DFT results

HSE06 on r²SCAN geometries gives an O atom (bonded to 2 In and 1 Zn; 3.58 Å from the defect) at an O vacancy holding one H (charge +1; as H on metal; the missing O was bonded to 2 In and 2 Zn; nearest metals In at 2.0 Å, Zn at 2.2 Å, In at 2.2 Å, Zn at 2.3 Å and Ga at 3.4 Å) in InGaZnO4 in a low-density amorphous state at 5.24 g/cm³ (remark: such values missed their lab check; a learned potential made the glass) a quadrupole coupling C_Q of ¹⁷O of 5.35 MHz.